Calculated properties

| crystal | symmetry | case | theory | remark | result |
|---|---|---|---|---|---|
| Ge | No. 227 | interstitial iron at an intrinsic stacking fault on the (111) plane, q = 0, with respect to the lowest-energy site in the bulk | PBEsol on rescaled r2SCAN geometries (VASP) | not checked against measurements | site energy (1.6 Å from the fault's middle, beside 6 Ge) -0.168 eV |
| amorphous TiO2 with 4.1 OH per 100 Å² of surface | - | methoxo(methyl)bis(methylcyclopentadienyl)hafnium adsorbed, in-plane cell area 1.46 nm², pressure of the gas 10 Pa | transition-state theory on HSE06-D3(BJ)//r2SCAN+rVV10 | not checked against measurements; one patch of a glass that a learned potential made | log10 of the equilibrium fractional coverage by the intact molecule, ignoring reactions (250 °C) -2.0 |
| bare Cu(111) surface versus a methylated amorphous SiO2 surface used to model SiOCH, with 2.8 Si-CH3 and 1.4 OH per nm² | - | initial uptake of RuO4 after the inhibitor 1,2,4-triazole (100 Pa; a full layer wherever it stays), precursor pressure of 10 Pa | transition-state theory on optB88-vdW//r2SCAN+rVV10 (no better than guessing on published processes) | r2SCAN+rVV10 missed its lab check on sticking probabilities; first steps on ideal surfaces, not a film's selectivity; one patch of a glass that a learned potential made; the slab may have a lower form; this approach missed its lab check on selectivity; uptake on Cu(111) is rough; uptake on SiOCH may be too low | log10 of the uptake rate on Cu(111) over that on SiOCH (150 °C) 8.8; log10 of the uptake rate on Cu(111) over that on SiOCH (250 °C) 6.6 |
| vacancy of S beside a vacancy of S in the same plane in free-standing monolayer WSSe (Janus 2H) | - | - | dielectric-dependent range-separated hybrid r2SCAN | depends on the cell's size; such values missed their lab check | transition level above valence band (+1/0) 0.12 eV; transition level below conduction band (+1/0) 2.65 eV; transition level relative to the vacuum level (+1/0) -6.00 eV |
| amorphous In-Zn oxide (In:Zn = 1:2) | - | O atom (neighbours Zn at 1.98 Å (which has 4 O), In at 2.06 Å (5 O), In at 2.10 Å (5 O); 2.53 Å from the defect) at an O vacancy (charge 0; the missing O was bonded to 2 In and 2 Zn; nearest metals In at 2.0 Å, Zn at 2.0 Å, Zn at 2.1 Å, In at 2.4 Å and Zn at 3.4 Å) | r2SCAN meta-GGA | such values missed their lab check; a learned potential made the glass; it may ionize in a larger cell | quadrupole coupling C_Q of ¹⁷O 5.66 MHz; field-gradient asymmetry η 0.62 |
| Si | - | Cu_{i} diffusion, path: the lowest for long-range travel, charge +1 | r2SCAN meta-GGA | - | migration barrier 0.06 eV |
| amorphous SiO2 with 4.1 OH per nm² | - | reaction O-H* + Ta(NtBu)(NMe2)3 → O-Ta(NtBu)(NMe2)2* + HNMe2 (Ta(NtBu)(NMe2)3 = (tert-butylimido)tris(dimethylamido)tantalum), 1.45 nm² cell, gas at 10 Pa | transition-state theory on rev-vdW-DF2//r2SCAN+rVV10 | this method missed its lab check on sticking probabilities; a lower path may exist; one patch of a glass that a learned potential made; the saddle may be that of another motion; the slab has a lower form | log10 of the net rate per site in s⁻¹, ignoring competing reactions (150 °C) 4.1; log10 of the net rate per site in s⁻¹, ignoring competing reactions (250 °C) 4.1; log10 of the net rate per site in s⁻¹, ignoring competing reactions (350 °C) 3.9; log10 of the net rate per site in s⁻¹, ignoring competing reactions (450 °C) 3.2 |
| H at the asymmetric 70° grain boundary (10 -6 -4 1)/(8 -6 -2 -9) in hcp Ru | - | lowest arrangement found, 3.97 solute atoms per nm² | r2SCAN meta-GGA | not checked against measurements | segregation energy from its most stable site in bulk Ru (negative if bound) (mean per solute atom) -0.38 eV |
| the reaction CH2CHCH* + O* → CHCHCH* + OH* on Mo(110) | - | - | harmonic transition-state theory on r2SCAN+rVV10//rev-vdW-DF2 | the same calculation in rev-vdW-DF2 missed its lab check on barriers | log10 of the forward rate constant in s⁻¹ (200 °C, per site at unit coverages) -0.7; log10 of the forward rate constant in s⁻¹ (300 °C, per site at unit coverages) 1.7; log10 of the forward rate constant in s⁻¹ (400 °C, per site at unit coverages) 3.4; log10 of the backward rate constant in s⁻¹ (300 °C, per site at unit coverages) 6.8 |
| alpha-Si3N4 | P31c | interstitial Mg | HSE06 hybrid DFT | a lower state may be missing; the host's gap may be too narrow; this method missed its lab check | transition level above valence band (+2/0) 4.19 eV; transition level below conduction band (+2/0) 1.95 eV |
| hydroxylated (0001) slab of wurtzite ZnO (bridging OH: 5.6 nm⁻²) | - | surface O atom (bonded to H and 2 Zn; accepting an H bond from O; 0.2 Å above the adsorbate-free surface's top heavy atom) beside the adsorbed product of the step O-H* + GaEt3 → O-GaEt2* + C2H6, at a coverage of 0.92/nm² | r2SCAN ΔSCF on r2SCAN+rVV10 geometries | its lab check passed, but had no case like this; the slab has an unscreened polarization field; the slab's own field lowers the top's lines by roughly 0.2 eV against the substrate's; the product may have lower forms | core-level O 1s binding energy (from the vacuum level of the adsorbate-free surface, calibrated to one measured line) 534.45 eV; core-level O 1s binding-energy shift (relative to the substrate's own line) 1.17 eV; initial-state part of the O 1s shift (relative to the substrate's own line) 0.16 eV |
| InGaZnO4 in a low-density amorphous state at 4.75 g/cm³ | - | 9 non-hydroxyl O atoms (those within 4 Å of the defect) at interstitial H (charge +1; as a hydroxyl; nearest metals Ga at 2.4 Å, Zn at 2.6 Å, Ga at 3.2 Å, In at 3.2 Å and Ga at 3.4 Å) | r2SCAN meta-GGA | not checked against measurements; a learned potential made the glass; includes a lasting rearrangement of the glass; without the cell's charged background, about 0.2 eV higher per unit of positive charge | mean initial-state O 1s binding-energy shift (relative to the same atoms without the defect) 0.06 eV |
| gas-phase reaction GeCl2(NH3) → GeCl2 + NH3 | - | - | CCSD(T)//PBE0-D3(BJ) | not checked against measurements | bond dissociation enthalpy at 298 K 80.4 kJ/mol |
| SiH4 on Si-terminated RhSi(011) in the MnP structure, indexed with b < a < c | - | - | detailed balance with unit sticking on optB88-vdW//rev-vdW-DF2 | the same calculation in rev-vdW-DF2 missed its lab check on binding energies | log10 of the desorption rate constant in s⁻¹ (200 °C) 11.6; log10 of the desorption rate constant in s⁻¹ (300 °C) 12.2; log10 of the desorption rate constant in s⁻¹ (400 °C) 12.5 |
| amorphous ternary oxide containing gallium and zinc in a mole ratio of 1 to 2 | - | O atom (bonded to 1 Ga and 2 Zn at 1.83 to 1.93 Å), sample 1, generated by quenching, no defect introduced | HSE06 on r2SCAN geometries | such values missed their lab check; a learned potential made the glass | quadrupole coupling C_Q of ¹⁷O 4.94 MHz |
| reactant complex (RC) for HCl + SiH(NH2)3 → H2 + SiCl(NH2)3 in the gas phase | - | singlet; second reactant: a molecular model of a hydride on nitride; surface modeled: silicon nitride | ωB97X-D3(BJ) | - | H-Cl distance (bond that the reaction breaks) 1.34 Å; H-Cl Mayer bond order (bond that the reaction breaks) 0.86; Si-H distance (bond that the reaction breaks) 1.49 Å; Si-H Mayer bond order (bond that the reaction breaks) 0.96; H-H distance (bond that the reaction forms) 3.22 Å; H-H Mayer bond order (bond that the reaction forms) 0.00 |